{"compound": "monoclinic ZrO2", "space_group": "P21/c", "system": "La on Zr's site next to Nb on Zr's site, charge -1, spin 1/2, about C1 symmetry, nucleus: Nb with 7 O at 1.98 to 2.29 Å, part of the defect and with the most spin", "method": "r2SCAN on HSE06 geometries", "remark": "not checked against measurements", "⁹³Nb quadrupole coupling constant e²Qq/h [MHz]": -106}
{"compound": "monoclinic HfO₂", "space_group": "P2₁/c", "system": "Y_Hf-Nb_Hf pair, charge -1, spin 1/2, about C1 symmetry, nucleus: Nb with 7 O at 2.00 to 2.26 Å, part of the defect and with the most spin", "method": "r2SCAN on HSE06 geometries", "remark": "not checked against measurements", "⁹³Nb quadrupole coupling constant e²Qq/h [MHz]": -109}